Computed values

ordered GeSe$_{0.8}$S$_{0.2}$ (Pnma) was studied in HSE06+D3, where its ΔE$_f$ equals -0.27 eV/atom. In the lab, NiB (orthorhombic, Cmcm) shows a formation enthalpy of -46.4 kJ/mol, or -0.24 eV/atom (298 K). Within r2SCAN, NiB (P63/mmc) is found to have a ΔE$_f$ of -0.02 eV/atom. N6 Ti3 W1 (R$\bar{3}$) was studied in r2SCAN, where its ΔE$_f$ equals -1.20 eV/atom. Within r2SCAN, Ba2 O5 Sb2 (Pnma) is found to have a ΔE$_f$ of -2.28 eV/atom. Bi1 W1 (P$\bar{3}$m1) was studied in r2SCAN+rVV10, where its ΔE$_f$ equals 0.05 eV/atom. Within r2SCAN, Ir1 Rh2 Sn1 (Pmmn) is found to have a ΔE$_f$ of -0.14 eV/atom. Within r2SCAN, Ga1 In2 Mg1 (P2$_1$/m) is found to have a ΔE$_f$ of -0.08 eV/atom. Ge1 Hf6 (I4/mcm) was studied in r2SCAN, where its ΔE$_f$ equals -0.20 eV/atom. Within r2SCAN+rVV10, O3 S1 Sc1 Ta1 (P$\bar{1}$) is found to have a ΔE$_f$ of -2.98 eV/atom. Hf2 Ni1 O5 (P$\bar{1}$) was studied in r2SCAN+U, where its ΔE$_f$ equals -3.17 eV/atom. Within r2SCAN, In$_2$O (indium suboxide) (P$\bar{3}$m1) is found to have a ΔE$_f$ of -0.75 eV/atom. Within r2SCAN+rVV10, Au4 Cl1 P1 (Cmcm) is found to have a ΔE$_f$ of -0.05 eV/atom. Within r2SCAN, Al1 B2 Ir1 Rh4 Sc2 (P4/mbm) is found to have a ΔE$_f$ of -1.01 eV/atom. Mn2 Na2 S3 (C2/c) was studied in r2SCAN, where its ΔE$_f$ equals -1.25 eV/atom. Within r2SCAN, Sr2MoOS3 (Pca21) is found to have a ΔE$_f$ of -1.99 eV/atom. Within r2SCAN+rVV10, P1 Se3 Y1 (Pc) is found to have a ΔE$_f$ of -1.11 eV/atom. Gd2 Ni2 O5 (P2$_1$/c) was studied in r2SCAN+U, where its ΔE$_f$ equals -2.55 eV/atom. Within r2SCAN+rVV10, Nb2 O7 Sn1 (C2/c) is found to have a ΔE$_f$ of -2.63 eV/atom. Within r2SCAN+U, Cu3 Ni1 O6 (P2$_1$/c) is found to have a ΔE$_f$ of -0.68 eV/atom. Within r2SCAN+U, Cu2CrO5 (C2/c) is found to have a ΔE$_f$ of -1.18 eV/atom. Bi6 Si3 Ta10 (C2) (nonmagnetic calculation) was studied in r2SCAN+rVV10, where its ΔE$_f$ equals -0.24 eV/atom. Ca3AsP (Pnma) was studied in r2SCAN, where its ΔE$_f$ equals -1.36 eV/atom. Mo19 O49 (P1) was studied in r2SCAN+U, where its ΔE$_f$ equals -1.92 eV/atom. Within r2SCAN, N4 Ti1 Zr2 (Fd$\bar{3}$m) is found to have a ΔE$_f$ of -1.63 eV/atom.